DFT results

Q: What does r2SCAN give for Cu3Mg2Zn in No. 166?
A: The E_form is -0.18 eV per atom.

Q: What does r2SCAN give for Sr3PO4N in C2/m?
A: The E_form is -2.69 eV per atom.

Q: What does r²SCAN+rVV10 give for SSeTa in No. 160?
A: The E_form is -1.07 eV per atom.

Q: What does r2SCAN give for lithium niobite (LiNbO2)?
A: The E_form is -2.61 eV per atom.